When the (110) face of YScRuAg [P4mm, no. 99] (9.3 Å thick film) is calculated with HSE12s+SOC, the workfunction is 3.62 eV.

When the (100) face of K2AgVSe4 [Fddd, no. 70] (5.9 Å thick film) is calculated with PBEsol, the conduction band minimum below the vacuum level is 3.79 eV.

We ran PBEsol on a slab model of the (101) surface of MgTi2Ir2 (≈11-Å-thick layer with the outermost Ir substituted by Rh, indices in the ordered crystal's lattice basis) and found that its mean density of states in a window of roughly ±0.2 eV centred on EF is 0.765 states/eV per atom.

When Ga substituting for Si (next to 3 Hf and 6 Pt) in Hf3Pt4Si4 [C2/m] (1 in 12) is calculated with HSE06, the mean density of states in a window of roughly ±0.4 eV centred on EF is 0.244 states/eV per atom.

When ordered Hf0.25Ti0.75O2 [Immm, no. 71] is calculated with r²SCAN, the theoretical largest gap near EF is 2.378 eV and the theoretical gap between the highest occupied and lowest unoccupied levels is 2.378 eV.

We ran HSE06 on the (101) face of Zr4CuAs [P4/mcc, no. 124] (6.2 Å thick film) and found that its workfunction is 3.47 eV.

When P(N) (next to 1 Ge and 3 Si) in SnGe2Si3N8 [R-3m, no. 166] (1 of 16 replaced) is calculated with r²SCAN, the unit-cell parameter a is 5.779 Å, the lattice parameter c is 14.62 Å, the mean distance between the dopant and its 4 nearest neighbours is 2.197 Å and the relative change in mean atomic volume is 4.989 %.

We ran r2SCAN+rVV10 on Cd substituting for In (site 1 of 2) in YScInN3 [C2] (1 in 6) and found that its substitution energy is 1.75 eV.